{"formula": "bond cleavage in Mo(NH)Br* yielding Mo(NH)* and Br* on the Mo/N-terminated (001) facet of β-phase Mo₂N", "xc": "r2SCAN+rVV10//rev-vdW-DF2", "remark": "this method puts whole depositions too far uphill; the program warned about an electronic state", "reaction energy (each species adsorbed separately) [eV]": 0.72}
{"formula": "amorphous HfO2 with 6.7 OH per nm²", "case": "reaction Hf(NMe2)4 → HfC8H24N4(H)* (in which the surface's O-H bond parts, with what it took from the surface in brackets; Hf(NMe2)4 = tetrakis(dimethylamido)hafnium) at a full inhibitor layer of chlorotrimethylsilane (bound by SiMe3Cl + H* → SiC3H9* + HCl; 2.5 per nm²), 1.19 nm² cell", "xc": "ωB97M-V//r2SCAN+rVV10", "remark": "not checked against measurements; a product has no bond to the surface, and might desorb; one patch of a glass that a learned potential made", "reaction energy (from the separated reactants to the adsorbed products) [eV]": -0.92}
{"formula": "surface reaction CH₂CHC(O)CHCHC* + O* ⟶ CH₂CHC(O)CHCC* + OH* on the Rh(211) slab", "xc": "RPBE//rev-vdW-DF2", "remark": "not checked against measurements", "reaction energy (each species adsorbed separately) [eV]": 0.02}
{"formula": "amorphous SiO2 with 4.1 OH per nm²", "case": "reaction C4H12NOSi* + H* → C4H13NOSi at a full inhibitor layer of bis(dimethylamino)dimethylsilane (bound by SiMe2(NMe2)2 + H* → SiC4H12N* + C2H7N; 2.1 per nm²), 1.45 nm² cell", "xc": "optB88-vdW//r2SCAN+rVV10", "remark": "r2SCAN+rVV10 missed its lab check on layers' densities and losses; one patch of a glass that a learned potential made; the adsorbed product is no minimum; the slab has a lower form", "reaction energy (to the adsorbed products) [eV]": 1.70, "desorption energy of the gaseous product [eV]": 0.83}
{"formula": "the reaction SiH2Cl* → SiHCl* + H* on Si-terminated Mo5Si3(110)", "xc": "rev-vdW-DF2", "remark": "not checked against measurements", "reaction energy (each species adsorbed separately) [eV]": -0.06}
{"formula": "a-SiC:H with 42 at.% H (modeled as Si₄₀C₄₄H₆₀)", "case": "reaction Si-Si + HCl → Si-Cl + H-Si of one molecule with one Si-Si bond, one bond selected for low TS energy, r = 2.4 Å, CN(attacked Si) = 3 C + 1 Si, CN(leaving Si) = 3 C + 1 Si, angles to the bond at the leaving atom 96°, 101° and 118°", "xc": "r2SCAN on r2SCAN+rVV10 geometries", "remark": "the same calculation in r2SCAN+rVV10 missed its lab check on reaction energies; the glass is a bond-switching model; other bonds change too", "reaction energy (from the free gas and the empty glass, negative if favourable) [eV]": -0.07}
{"formula": "H-terminated Si(100)-(2×1), one H per surface dimer atom", "case": "reaction [C4H9O3P]H* + MoCl5 → [C4H9O3P]MoCl4* + HCl at a full inhibitor layer of butylphosphonic acid (bound by BuPO3H2 + H* → PC4H10O3* + H2; 5.1 per nm²), less one molecule per cell,, 1.18 nm² supercell", "xc": "r2SCAN+rVV10", "remark": "not checked against measurements", "reaction energy (from the separated reactants to the separated products) [eV]": 0.29}
{"formula": "reaction cyclo[C(C)CHCHCHCH]* → CHCHCHC(C)CH* on Ni-terminated δ-Ni2Si(100) (axes b < a < c)", "xc": "rev-vdW-DF2", "remark": "not checked against measurements", "reaction energy (each species adsorbed separately) [eV]": 0.78}
{"formula": "clean Ru(0001)", "case": "reaction HfCp(NMe2)3 → C11H22HfN3* + H* (by C-H scission; HfCp(NMe2)3 = (cyclopentadienyl)tris(dimethylamido)hafnium) at a full inhibitor layer of butylamine (bound by BuNH2 → C4H10N* + ½ H2; 2.5 per nm²), less one molecule per cell,, 1.57 nm² supercell", "xc": "optB88-vdW//r2SCAN+rVV10", "remark": "not checked against measurements", "reaction energy (from the separated reactants to the adsorbed products) [eV]": -1.78}
{"formula": "elementary step P(CH₃)₂* + * → PCH₃* + CH₃* on Cu(111)", "xc": "RPBE//rev-vdW-DF2", "remark": "not checked against measurements", "reaction energy (each species adsorbed separately) [eV]": 0.75}
{"formula": "Re(0001) at a terrace loading of 3.8 F/nm²", "case": "etch step *ReF3 + *F → ReF4(g) (the Re is an adatom, and takes F from the terrace), 1.05 nm² surface cell", "xc": "rev-vdW-DF2//r2SCAN+rVV10", "remark": "not checked against measurements", "reaction energy (to the adsorbed product in its lowest form found) [eV]": 0.21}
{"formula": "the reaction W((CH3)3CN)2* → W((CH3)3CN)* + (CH3)3CN* on Si-terminated tetragonal WSi2(112)", "xc": "RPBE//rev-vdW-DF2", "remark": "this method puts whole depositions too far uphill", "reaction energy (each species adsorbed separately) [eV]": -0.25}
{"formula": "amorphous Al₂O₃ with 7.2 OH per 100 Å² of surface", "case": "reaction Mo(C6H6)2 → Mo(C6H6)* + C6H6, 1.11 nm² supercell", "xc": "rev-vdW-DF2//r2SCAN+rVV10", "remark": "not checked against measurements; a structure isn't fully relaxed; one patch of a glass that a learned potential made; other bonds change too; the slab has a lower form", "reaction energy (from the separated reactants to the separated products) [eV]": 0.94}
{"formula": "the reaction Co(CH3N(CH3)CH2CHN(CH3)CH3)Cl2* → CoCl2* + CH3N(CH3)CH2CHN(CH3)CH3* on Al/Co-terminated CoAl(110)", "xc": "RPBE//rev-vdW-DF2", "remark": "this method puts whole depositions too far uphill", "reaction energy (each species adsorbed separately) [eV]": 0.08}
{"formula": "amorphous-phase Si₂N₂O", "case": "reaction Si-N + H2 → Si-H + H-N of one molecule with one Si-N bond, minimum from a search over such bonds", "xc": "r2SCAN on r2SCAN+rVV10 geometries", "remark": "the same calculation in r2SCAN+rVV10 missed its lab check on reaction energies; a learned potential made the glass", "reaction energy (from the free gas and the empty glass, negative if favourable) [eV]": -0.65}
{"formula": "the reaction Al(N(CH3)2)(C2H5)* → Al(C2H5)* + N(CH3)2* on Al-terminated Al3Ti(110)", "xc": "r2SCAN+rVV10//rev-vdW-DF2", "remark": "this method puts whole depositions too far uphill", "reaction energy (each species adsorbed separately) [eV]": 0.26}
{"formula": "elementary step SiF₄* → SiF₃* + F* on Si-covered Mo(110) with 14.3 preadsorbed Si atoms per nm²", "case": "surface cell area 1.12 nm²", "xc": "optB88-vdW//rev-vdW-DF2", "remark": "not checked against measurements", "reaction energy (each species adsorbed separately) [eV]": -0.16}
{"formula": "Cu₂O(100) with a bridging OH density of 5.6 nm⁻², as a model of the native oxide on Cu", "case": "reaction [C4H9O3P]H* + MoCl5 → [C4H9O3P]MoCl4* + HCl at a full inhibitor layer of butylphosphonic acid (bound by BuPO3H2 + OH* → PC4H10O3* + H2O; 5.6 per nm²), less one molecule per cell,, 1.43 nm² supercell", "xc": "rev-vdW-DF2//r2SCAN+rVV10", "remark": "not checked against measurements; the reference layer relaxed to a lower form", "reaction energy (from the separated reactants to the separated products) [eV]": 1.24}
{"formula": "the reaction Ir(CH2CHCH2)2(CH2CHCH)* → Ir(CH2CHCH2)2* + CH2CHCH* on Si-terminated IrSi(011) (axes b < a < c)", "xc": "optB88-vdW//rev-vdW-DF2", "remark": "this method puts whole depositions too far uphill", "reaction energy (each species adsorbed separately) [eV]": -0.62}
{"formula": "amorphous Ta2O5 with 4.7 OH per nm²", "case": "reaction Hf(OtBu)4 → Hf(OtBu)3* + OtBu* (Hf(OtBu)4 = tetrakis(tert-butoxo)hafnium), 1.27 nm² cell", "xc": "rev-vdW-DF2//r2SCAN+rVV10", "remark": "not checked against measurements; one patch of a glass that a learned potential made; the slab has a lower form", "reaction energy (from the separated reactants to the adsorbed products) [eV]": -1.70}
{"formula": "CH₂OH(ads) → HCHO(ads) + H(ads) on hexagonal MoSi₂(101̄1) (Si termination)", "xc": "rev-vdW-DF2", "remark": "not checked against measurements; the surface itself rearranges", "reaction energy (each species adsorbed separately) [eV]": -0.80}
{"formula": "decomposition of adsorbed Ti(NH₃)Cl₃ to adsorbed TiCl₃ and adsorbed NH₃ on N/Ti-terminated TiN(100)", "xc": "rev-vdW-DF2", "remark": "this method puts whole depositions too far uphill", "reaction energy (each species adsorbed separately) [eV]": 0.31}
{"formula": "AlCl₃* -> AlCl₂* + Cl* on γ-TiAl(110) with Al termination", "xc": "rev-vdW-DF2", "remark": "this method puts whole depositions too far uphill", "reaction energy (each species adsorbed separately) [eV]": 0.16}
{"formula": "SiH₂Cl* → SiHCl* + H* step on ruthenium/silicon-terminated CsCl-type RuSi(110)", "xc": "r2SCAN+rVV10//rev-vdW-DF2", "remark": "not checked against measurements", "reaction energy (each species adsorbed separately) [eV]": 0.29}
{"formula": "step c-[CH(O)CH₂CH₂CHCHCH](ad) → chd(ad) + O(ad) on the (110) facet of W", "case": "chd: 1,3-cyclohexadiene", "xc": "rev-vdW-DF2", "remark": "not checked against measurements", "reaction energy (each species adsorbed separately) [eV]": -1.41}
{"formula": "dissociation of adsorbed CHNH₂ into CNH₂* and H* on Al-terminated θ-CuAl₂(001)", "xc": "optB88-vdW//rev-vdW-DF2", "remark": "not checked against measurements", "reaction energy (each species adsorbed separately) [eV]": 1.22}
{"formula": "*CH₃NCNCH₂ → *CH₃NCN + *CH₂ on the Si-terminated (111) facet of CoSi₂", "xc": "rev-vdW-DF2", "remark": "not checked against measurements", "reaction energy (each species adsorbed separately) [eV]": -0.14}
{"formula": "clean Pt(111)", "case": "reaction MoCl5 → MoCl4* + Cl* at a full inhibitor layer of (dimethylamino)trimethylsilane (bound by SiMe3(NMe2) → SiC5H14N* + ½ H2; 1.8 per nm²), less one molecule per cell,, 1.67 nm² supercell", "xc": "rev-vdW-DF2//r2SCAN+rVV10", "remark": "not checked against measurements", "reaction energy (from the separated reactants to the adsorbed products) [eV]": -2.98}
{"formula": "clean Co(0001)", "case": "reaction Hacac → C5H7O2* + H* (by C-H scission; Hacac = acetylacetone (enol)), 0.84 nm² supercell", "xc": "rev-vdW-DF2//r2SCAN+rVV10", "remark": "not checked against measurements", "reaction energy (from the separated reactants to the adsorbed products, with the surface annealed) [eV]": -1.27}
{"formula": "the reaction Al(N(CH3)2)2Cl* → Al(N(CH3)2)2* + Cl* on Al/Rh-terminated RhAl(110)", "xc": "rev-vdW-DF2", "remark": "this method puts whole depositions too far uphill", "reaction energy (each species adsorbed separately) [eV]": 0.18}
{"formula": "the reaction SiHF* → SiF* + H* on Ir(211)", "xc": "r2SCAN+rVV10//rev-vdW-DF2", "remark": "not checked against measurements", "reaction energy (each species adsorbed separately) [eV]": -1.93}
{"formula": "splitting of surface-bound SiI₃OCH(CH₂N(CH₃)₂)(CH₃) into surface-bound SiI₂OCH(CH₂N(CH₃)₂)(CH₃) and one iodine adatom on the NiSi(111) face terminated by both nickel and silicon", "xc": "optB88-vdW//rev-vdW-DF2", "remark": "not checked against measurements", "reaction energy (each species adsorbed separately) [eV]": -1.43}